First-principles data

Crystal, Space group, System, Theory, Result
Ir4LaB4, "P42/n, no. 86", "neutral V_Ir, relative to the pure elements, supercell of 36 atoms", r2SCAN, defect formation energy 2.51 eV
Cu5AgNi, "I4mm, no. 107", "neutral Cu_Ag, supercell size: 35 atoms", PBEsol, D(E) averaged from about 0.4 eV below to about 0.4 eV above E_F 0.564 states/eV per atom